formula	case	method	remark	log10(s$_{r}$) at 300 °C, with s$_{r}$ the reactive sticking coefficient without blocking by the layer
the reaction Ru(cymene)(chd)* → Ru(cyclo[C(CH(CH3)2)CHCHC(CH2)CHCH])(chd)* + H* on Ru(0001) precovered with 5.0 O per nm²	1.59 nm² cell, chd: 1,3-cyclohexadiene, cymene: p-cymene	harmonic transition-state theory on RPBE//rev-vdW-DF2	any barrier to entering the layer is left out; may be too fast, as any rise to the separated fragments isn't counted	-21.6